DFT results

aqueous [Co(C4H5O6)(H2O)4]²⁺, octahedral, singlet, ligand bound by 1 alcohol OH and 1 carboxyl O, protonated at alcohol O, carboxyl O and coordinated alcohol O; ligand, in any protonation state: L-tartrate
functional: ωB97M-V/SMD//B3LYP-D4 with no outer waters
Wiberg index of the cobalt–carboxyl oxygen bond: 0.48
WBO(Co–OH, ligand alcohol): 0.34
smallest Co–O(water) Wiberg bond index (WBI): 0.30
maximum Co–OH₂ Wiberg bond index: 0.37